{"formula": "elementary step SiH₃CH₃* → SiH₂CH₃* + H* on tetragonal MoSi₂(112) (Si termination) with N(CH₃)₂ pre-adsorbed at 4.0 per nm²", "case": "1.24 nm² cell", "xc": "RPBE//rev-vdW-DF2", "remark": "not checked against measurements", "reaction energy (each species adsorbed separately) [eV]": 0.30}
{"formula": "SiO2 on Si3N4", "case": "Si atom (bonded to 3 N at 1.82 to 1.93 Å; 5.5 Å from the defect's centre; 2.1 Å into the amorphous Si3N4 from the interface) at a Si dangling bond (backed by three N) with Al in place of the Si (charge -3; spin moment 1 μB; 2.1 Å into the amorphous Si3N4 from the interface) in a stack", "xc": "PBEsol ΔSCF on HSE06 geometries", "remark": "atoms' shifts narrowly missed their lab check; one small model of the interface; the frozen core made Si's shifts 12% too large in test molecules", "initial-state part of the Si 2p shift (relative to the mean line inside the amorphous Si3N4 without the defect) [eV]": -2.57, "final-state (screening) part of the Si 2p shift (relative to the mean line inside the amorphous Si3N4 without the defect) [eV]": -0.21}